PBEsol predicts that Nb$_2$PtNi (P4/mmm, no. 123) (remark: doubtful) has a mean Fermi velocity of 4.674 10⁵ m/s. WC gives L10 AuCu (P4/mmm) (-0.8% uniaxial strain along [001]) (remark: doubtful) a mean Fermi velocity of 9.323 10⁵ m/s.